DFT results

Formula	Space group	Case	experiment	Method	Remark	Result
monoclinic Li$_{3}$H$_{3}$I$_{2}$ClBr$_{3}$	Cm, No. 8	under biaxial strain of +0.5% in the (001) plane	-	DFT (r2SCAN)	-	ε(0) 5
rhombohedral Au	R$\bar{3}$m, No. 166	-	-	GAM	-	in-plane ρλ product 8.702 10⁻¹⁶ Ω m²; ρλ product along [001] 9.498 10⁻¹⁶ Ω m²
monoclinic PtAg$_{3}$	C2/m, No. 12	-	-	DFT (LDA)	doubtful: it includes the strain energy of another functional's geometry	E$_{f}$ 0.0 eV atom⁻¹
BN	F-43m	-2.4% uniaxial strain along [001]	unstrained BN (zincblende, F-43m): refractive index = 2.117 (visible range)	HSE06+BSE	-	589 nm refractive index with excitonic contributions included 2.250
hexagonal RhZn$_{2}$Ga	P6$_{3}$/mmc, No. 194	-	-	BLYP	-	density of electronic states g(E) within roughly 0.2 eV on either side of the Fermi level 0.461 states/eV per atom
Cu2CdSiSe4	Pmn21	+3% uniaxial strain along [010]	-	hybrid DFT (HSE06)	-	lattice parameter along the a axis 7.949 Å; lattice parameter b 7.071 Å; length of lattice vector c 6.561 Å; crystallographic density D$_{x}$ 5.255 g/cm^3; average nearest-neighbor distance 2.376 Å; smallest first-neighbour distance of selenium 2.296 Å
orthorhombic GaAl$_{2}$As$_{2}$Sb	Imm2, No. 44	under biaxial strain of +1.2% in the (010) plane	-	ωB97X	-	computed E$_{g}$ 5.9 eV
orthorhombic V$_{2}$WSi$_{6}$	C222, No. 21	-	-	optB88-vdW	-	mean atomic volume 13 Å3/atom
MoAl	Fd-3m	-	-	DFT (r2SCAN)	-	polycrystalline Poisson's ratio ν (Hill average) 0.351; longitudinal wave velocity of the polycrystalline aggregate 6.440 km/s; polycrystalline transverse sound velocity 3.088 km/s; elastic Debye temperature θ$_{D}$ 420.2 K
monoclinic Ca$_{2}$SnGeSe$_{4}$	P2/m, No. 10	-	-	hybrid DFT (HSE06)	without LO-TO splitting	ω$_{max}$(Γ) 219 cm⁻¹
rhombohedral Be$_{2}$Mg$_{2}$Se$_{3}$Te	R3m, No. 160	-	-	PBEsol+D3(BJ)+U	-	m$_{e}$* 0.37 mₑ
trigonal ZrMoS$_{3}$Te	P3m1, No. 156	-	-	DFT (LDA)	-	total magnetic moment per atom 0.0 μB per atom
trigonal SiGe	P$\bar{3}$m1, No. 164	under biaxial strain of +0.75% in the (0001) plane	Si0.5Ge0.5 (alloy, amorphous): optical gap = 1.43 eV (film, hydrogenated a-Si,Ge:H, about 50 at.% Ge, magnetron sputtered, Tauc plot)	hybrid DFT (HSE06)	-	computed E$_{g}$ 0.7 eV
tetragonal ScTiAg	P4/nmm, No. 129	-	-	BEEF-vdW	-	mean atomic volume 20 Å3/atom
monoclinic SrHfNbVO$_{8}$	Cm, No. 8	-	-	hybrid DFT (HSE06)	-	computed E$_{g}$ 5.0 eV
B11 TiAu	P4/nmm	-	-	vdW-DF3-opt2	-	density of electronic states g(E) within roughly 0.2 eV on either side of the Fermi level 0.528 states/eV per atom; average Fermi velocity 4.235 10⁵ m/s
orthorhombic ScGaY$_{2}$N$_{4}$	Cmmm, No. 65	-	-	hybrid DFT (HSE06)	-	computed E$_{g}$ 1.7 eV
tetragonal NaCa$_{2}$AsO	P4/mmm, No. 123	-	-	SOGGA	-	elastic constant C$_{13}$ 19.95 GPa; elastic constant C$_{33}$ 134.0 GPa; elastic constant C$_{44}$ 41.27 GPa; polycrystalline Poisson's ratio ν (Hill average) 0.189; longitudinal wave velocity of the polycrystalline aggregate 6.162 km/s; polycrystalline transverse sound velocity 3.818 km/s
HgSc4As4Se	R3m, #160	[11-20] axis strained uniaxially by +3%	-	DFT (LDA)	-	mean atomic volume 27 Å3/atom
monoclinic Ba$_{2}$LaZrO$_{6}$	C2/m, No. 12	at 8 GPa	-	hybrid DFT (HSE06)	-	mean atomic volume 16 Å3/atom
trigonal Cd$_{2}$MgSeTe$_{2}$	P3m1, No. 156	-	-	PET-OMAD-S (machine-learned potential)	-	Hill-averaged shear modulus G$_{H}$ 12.87 GPa; Hill-averaged Young's modulus 34.97 GPa; elastic constant C$_{11}$ 62.73 GPa; elastic constant C$_{12}$ 32.34 GPa; elastic constant C$_{13}$ 29.22 GPa; elastic constant C$_{33}$ 65.27 GPa
monoclinic LuInO$_{2}$F$_{2}$	Pc, No. 7	-	-	DFT (r2SCAN)	doubtful	directionally averaged hole effective mass (harmonic mean) 1.594 mₑ
Ga3ScO6	R-3	-	-	GFN1-xTB (tight binding)	-	mean atomic volume 10 Å3/atom
orthorhombic Sr$_{3}$Ga$_{2}$SnSi	Imm2, No. 44	-	-	DFT (PBEsol)	-	density of electronic states g(E) within roughly 0.2 eV on either side of the Fermi level 0.310 states/eV per atom